DFT results

A Ga atom (bonded to 4 O; to 5 O without the defect; 2.31 Å from the defect) at an O vacancy with one H 3.1 Å away (charge -1; as H on metal; the missing O was bonded to 3 Ga; the metals nearest to the vacant site are Ga at 1.6 Å, Ga at 2.3 Å, Ga at 2.6 Å, Ga at 3.0 Å and Zn at 3.2 Å) in amorphous In-Ga-Zn oxide (In:Ga:Zn = 1:4:1) was studied in LAK on r2SCAN geometries (remark: such values missed their lab check; a learned potential made the glass; it may ionize in a larger cell; metals trap two of the electrons, and in HSE06 such forms are almost never as stable as charge +1; includes a lasting rearrangement of the glass), where its ⁷¹Ga QCC (C_Q) equals 22.0 MHz.
A Ga atom (bonded to 4 O; 2.84 Å from the defect) at interstitial H (charge -1; as H on metal; nearest metals Ga at 1.6 Å, Ga at 1.8 Å, Ga at 2.8 Å, In at 3.0 Å and Ga at 3.2 Å) in amorphous phase of In-Ga-Zn-O with 1:2:1 cation stoichiometry was studied in r²SCAN (remark: such values missed their lab check; a learned potential made the glass; usually not the lowest form at this charge), where its ⁷¹Ga QCC (C_Q) equals -17.8 MHz and its quadrupolar asymmetry parameter η_Q equals 0.69.
A Ga atom (bonded to 4 O; 2.89 Å from the defect) at interstitial H (charge -1; as H on metal; nearest metals Ga at 1.6 Å, Ga at 2.0 Å, Ga at 2.9 Å, Ga at 3.0 Å and In at 3.1 Å) in amorphous indium gallium oxide with an atomic In:Ga ratio of 1:2 was studied in HSE06 on r2SCAN geometries (remark: such values missed their lab check; a learned potential made the glass; usually not the lowest form at this charge), where its ⁷¹Ga QCC (C_Q) equals 14.4 MHz.
A Ga atom (bonded to 4 O; 3.38 Å from the defect) at an O vacancy holding one H (charge -1; as H on metal; the missing O was bonded to 1 In and 2 Ga; nearest metals Ga at 1.4 Å, Ga at 1.6 Å, In at 2.4 Å, Ga at 2.9 Å and Ga at 3.4 Å) in amorphous indium gallium oxide with an atomic In:Ga ratio of 1:5 was studied in LAK on r2SCAN geometries (remark: such values missed their lab check; a learned potential made the glass; metals trap two of the electrons, and in HSE06 such forms are almost never as stable as charge +1), where its ⁷¹Ga QCC (C_Q) equals 11.6 MHz.
Within r2SCAN with semicore states, a Ga atom (bonded to 4 O at 1.81 to 1.88 Å) in amorphous indium gallium oxide with an atomic In:Ga ratio of 1:1 (sample 6, generated by quenching, no defect introduced) (remark: such values missed their lab check; a learned potential made the glass) is found to have a ⁷¹Ga QCC (C_Q) of -15.8 MHz.
Within LAK on r2SCAN geometries, a Ga atom (bonded to 5 O at 1.85 to 2.05 Å) in amorphous phase of In-Ga-Zn-O with 1:3:6 cation stoichiometry (sample 5, generated by quenching, no defect introduced) (remark: such values missed their lab check; a learned potential made the glass) is found to have a ⁷¹Ga QCC (C_Q) of -10.6 MHz.
A Ga atom (bonded to 4 O at 1.81 to 1.93 Å) in amorphous gallium zinc oxide with an atomic Ga:Zn ratio of 1:1 (sample 7, generated by quenching, no defect introduced) was studied in LAK on r2SCAN geometries (remark: such values missed their lab check; a learned potential made the glass), where its ⁷¹Ga QCC (C_Q) equals 17.4 MHz.
Within r2SCAN with semicore states, a Ga atom (bonded to 4 O at 1.83 to 1.90 Å) in amorphous phase of In-Ga-Zn-O with 3:2:1 cation stoichiometry (sample 3, generated by quenching, no defect introduced) (remark: such values missed their lab check; a learned potential made the glass) is found to have a ⁷¹Ga QCC (C_Q) of -19.7 MHz.
A Ga atom (bonded to 4 O at 1.81 to 1.88 Å) (the 2nd highest in coupling of 3 such) in amorphous InGaZnO4 generated with a cooling rate of 3 K/ps (sample 6, generated by quenching, no defect introduced) was studied in r2SCAN with semicore states (remark: such values missed their lab check; a learned potential made the glass), where its ⁷¹Ga QCC (C_Q) equals -12.5 MHz.
Within r²SCAN, a Ga atom (bonded to 5 O; 3.69 Å from the defect) at an O vacancy (charge +2; the missing O was bonded to 2 In and 1 Ga; nearest metals Ga at 2.0 Å, In at 2.3 Å, In at 2.6 Å, Ga at 2.9 Å and Ga at 3.7 Å) in amorphous In-Ga oxide (In:Ga = 2:1) (remark: such values missed their lab check; a learned potential made the glass) is found to have a ⁷¹Ga QCC (C_Q) of -8.0 MHz and a quadrupolar asymmetry parameter η_Q of 0.20.
A Ga atom (neighbours O at 1.87, 1.87 and 1.93 Å; H at 1.55 Å; nearest metal Zn at 2.80 Å; 1.55 Å from the defect) at an O vacancy holding two H (charge 0; as two H on metals; the missing O was bonded to 2 Ga and 1 Zn; nearest metals Ga at 1.7 Å, Ga at 1.9 Å, Zn at 2.0 Å, Zn at 3.0 Å and Ga at 3.1 Å) in amorphous gallium zinc oxide with an atomic Ga:Zn ratio of 2:1 was studied in r²SCAN (remark: such values missed their lab check; a learned potential made the glass), where its ⁷¹Ga QCC (C_Q) equals -25.1 MHz and its quadrupolar asymmetry parameter η_Q equals 0.25.
Within LAK on r2SCAN geometries, a Ga atom (bonded to 4 O; 2.42 Å from the defect) at an O vacancy with one H 2.7 Å away (charge -1; as H on metal; the missing O was bonded to 2 In and 2 Zn; the metals nearest to the vacant site are In at 1.7 Å, Zn at 1.9 Å, In at 2.0 Å, Zn at 2.7 Å and Ga at 3.6 Å) in amorphous phase of In-Ga-Zn-O with 5:1:6 cation stoichiometry (remark: such values missed their lab check; a learned potential made the glass; it may ionize in a larger cell; metals trap two of the electrons, and in HSE06 such forms are almost never as stable as charge +1) is found to have a ⁷¹Ga QCC (C_Q) of -12.9 MHz.
A Ga atom (bonded to 4 O; 3.96 Å from the defect) at interstitial H (charge -1; as a hydroxyl; nearest metals Ga at 2.4 Å, Ga at 2.6 Å, Zn at 2.6 Å, Ga at 2.7 Å and Zn at 2.9 Å) in amorphous gallium zinc oxide with an atomic Ga:Zn ratio of 5:1 was studied in HSE06 on r2SCAN geometries (remark: such values missed their lab check; a learned potential made the glass; metals trap two of the electrons; includes a lasting rearrangement of the glass), where its ⁷¹Ga QCC (C_Q) equals 11.0 MHz.
Within LAK on r2SCAN geometries, a Ga atom (bonded to 4 O; 3.96 Å from the defect) at an O vacancy (charge 0; the missing O was bonded to 4 Ga; nearest metals Ga at 1.2 Å, Ga at 1.7 Å, Ga at 2.2 Å, Ga at 2.5 Å and Ga at 3.5 Å) in non-crystalline Ga2O3 (remark: such values missed their lab check; a learned potential made the glass) is found to have a ⁷¹Ga QCC (C_Q) of 11.1 MHz.
Within HSE06 on r2SCAN geometries, a Ga atom (with a share of the trapped electrons; neighbours O at 1.83, 1.94 and 1.98 Å; nearest metal In at 2.72 Å; 3.02 Å from the defect) at an O vacancy (charge 0; the missing O was bonded to 2 In, 1 Ga and 1 Zn; nearest metals In at 2.3 Å, In at 2.4 Å, Zn at 2.5 Å, Ga at 3.0 Å and Zn at 3.2 Å) in amorphous phase of In-Ga-Zn-O with 2:1:3 cation stoichiometry (remark: such values missed their lab check; a learned potential made the glass) is found to have a ⁷¹Ga QCC (C_Q) of 26.0 MHz and a quadrupolar asymmetry parameter η_Q of 0.85.
A Ga atom (bonded to 4 O; 2.68 Å from the defect) at interstitial H (charge +1; as a hydroxyl; nearest metals Ga at 2.4 Å, In at 2.6 Å, Ga at 2.7 Å, Zn at 2.9 Å and Ga at 3.2 Å) in amorphous phase of In-Ga-Zn-O with 1:3:2 cation stoichiometry was studied in r²SCAN (remark: such values missed their lab check; a learned potential made the glass), where its ⁷¹Ga QCC (C_Q) equals 13.0 MHz and its quadrupolar asymmetry parameter η_Q equals 0.81.
Within r2SCAN with semicore states, a Ga atom (bonded to 4 O at 1.83 to 1.86 Å) in amorphous phase of In-Ga-Zn-O with 2:3:1 cation stoichiometry (sample 8, generated by quenching, no defect introduced) (remark: such values missed their lab check; a learned potential made the glass) is found to have a ⁷¹Ga QCC (C_Q) of 11.7 MHz.
Within r²SCAN, a Ga atom (bonded to 4 O; 3.26 Å from the defect) at an O vacancy (charge 0; the missing O was bonded to 3 In and 1 Zn; nearest metals In at 1.8 Å, Zn at 2.1 Å, In at 2.3 Å, In at 2.3 Å and Ga at 3.3 Å) in amorphous phase of In-Ga-Zn-O with 2:1:1 cation stoichiometry (remark: such values missed their lab check; a learned potential made the glass; the sign means little, as η is near 1) is found to have a ⁷¹Ga QCC (C_Q) of 15.7 MHz and a quadrupolar asymmetry parameter η_Q of 0.90.